First-principles data

Ta5Cu4Ge4 (I4/m), (101) surface, 10.3 Å film | r²SCAN | theoretical energy band gap 0.00 eV
NbW2Mo4 (I4mm) | PET-OMAD-S (machine-learned potential) | second-order elastic constant C44 81.84 GPa | polycrystalline Poisson's ratio ν (Hill average) 0.334 | polycrystalline P-wave velocity 5.447 km/s | isotropic aggregate VS 2.720 km/s | Debye characteristic temperature from elastic data 362.7 K
tetragonal AgInSe2, Ir incorporated on the In sublattice (Ir_In), 1 in 10 | HSE06 (remark: doubtful: the run may have ended in a false, metastable or unconverged electronic or spin state) | theoretical largest energy gap near the Fermi level 0.998 eV; vs measured: undoped AgInSe2 (I-42d): band gap 1.18 eV
LaYAsSb(11-20) surface (R3m), 10.8 Å film | PBEsol | mean density of states in a window of roughly ±0.2 eV centred on EF 0.379 states/eV per atom
ZrRuFeSn(110) surface (F-43m), 8.9 Å film | r²SCAN | total magnetic moment per atom 0.56 Bohr magnetons per atom
Mn6CN2 (P-31m), (11-20) surface, 7.1 Å film | r²SCAN (remark: doubtful) | WF 3.48 eV
Sr8MgIn2(001) surface (Immm), 16.1 Å film | r²SCAN | average nearest-neighbor distance ⟨dNN⟩ 3.520 angstrom | separation of the film's two opposite outermost atomic planes 14.09 angstrom | closest atom–atom distance 3.310 angstrom
Nb11Mo (C2/m) | r²SCAN | a 4.635 angstrom | b-axis lattice constant 14.03 angstrom | c 6.566 angstrom
Ba3TiFe2O9 (P-3m1), Zn incorporated on the Fe sublattice (Zn_Fe) (site 3 of 3), 1 in 4 | PBEsol | a 5.621 angstrom | c 13.67 angstrom | average distance from the dopant site to its 6 nearest neighbors 2.081 angstrom | volumetric strain based on volume per atom 1.216 %
ZrS2Br2 (P-1), freestanding sheet, 4 layers | rVV10 | conduction band minimum below the vacuum level 4.78 eV
Sc3Ni2Ga (P4/mmm), Co incorporated on the Ni sublattice (Co_Ni), 1 in 8 | PBEsol | substitution energy E_sub 0.28 eV
Zr2SeTe3 (Pm), sheet, 1 layer | rev-vdW-DF2 | mean density of states in a window of roughly ±0.2 eV centred on EF 0.252 states/eV per atom
Cs2AgAs (Cmcm) | HSE06 | theoretical largest energy gap near the Fermi level 1.659 eV | theoretical energy separation between the highest filled and lowest empty states 1.659 eV
Sr2Cu4GeAs3 (P-4m2), neutral As monovacancy (V_As) (5-fold site), 30-atom cell, from the pure elements | r2SCAN+SOC (remark: doubtful: it includes the strain energy of another functional's geometry) | E_form 3.04 eV
Pt4Pd4Zn (I4/mmm) | PET-OMat-S (machine-learned potential) | lowest zone-centre optic mode frequency (negative when imaginary) 88.55 cm⁻¹
Ta3MnGa2C2 (P3m1) | r²SCAN (remark: doubtful) | total spin magnetic moment of the cell 11.88 μ_B
Pt7Ni2 (P-31m) | r2SCAN+rVV10 | total magnetic moment per atom 0.47 Bohr magnetons per atom
LaZrGe (P4/nmm), neutral interstitial Zr (Zr_i), 24-atom cell, from the pure elements | HSE06 (remark: doubtful: it includes the strain energy of another functional's geometry) | E_form 2.57 eV
Hf8NiGe3 (P422) | PBEsol+DMFT | maximum long-time d-shell magnetic moment in the paramagnetic phase 0.077 μ_B | highest instantaneous on-site magnetic moment of the d electrons 1.056 μ_B | quasi-particle mass in units of the bare band mass 1.029
PdAg(11-20) surface (P-6m2), 4.2 Å film | HSE06 | mean density of states in a window of roughly ±0.2 eV centred on EF 0.437 states/eV per atom
BaZn2AlSn (I4mm) | PBEsol | theoretical energy band gap 0.00 eV
Ba3Pt7Ga2 (C2/m), Au incorporated on the Pt sublattice (Au_Pt) (6-fold site), 1 in 21 | rev-vdW-DF2 | mean density of states in a window of roughly ±0.4 eV centred on EF 0.381 states/eV per atom
BaYPt2P2(11-20) surface (P-3m1), 4.1 Å film | PBEsol | WF 3.39 eV
Pd25Ge9 (P-3) | HSE06 (remark: doubtful: it includes the strain energy of another functional's geometry) | formation enthalpy -0.62 eV per atom
Ge2Si (C2) | PET-OMat-S (machine-learned potential) | formation enthalpy 0.17 eV per atom
Ta2Nb9 (C2/m) | HSEsol | mean density of states in a window of roughly ±0.4 eV centred on EF 1.187 states/eV per atom
Cd2ZnSSe2(11-20) surface (P3m1), 6.2 Å film | PBEsol | valence band maximum below the vacuum level 5.75 eV
WRh (Pmma), (100) surface, 8.8 Å film | r²SCAN | surface energy per unit area 2.58 J/m2
V2MoB6 (P6/mmm) | r2SCAN+SOC | mean density of states in a window of roughly ±0.4 eV centred on EF 0.399 states/eV per atom
Hf2FeIn (P4/mmm) | MACE-MPA-0 (machine-learned potential) | mean atomic volume 18.6 Å³ per atom
Ca2GaGeAs(010) surface (P21/m), 4.1 Å film | r2SCAN+D3(BJ) (remark: doubtful: it includes the strain energy of another functional's geometry) | surface energy per unit area 0.80 J/m2
Sb3AsTe3 (C2/m), neutral As monovacancy (V_As), 42-atom cell, from the pure elements | rev-vdW-DF2 (remark: doubtful: it includes the strain energy of another functional's geometry) | E_form 1.43 eV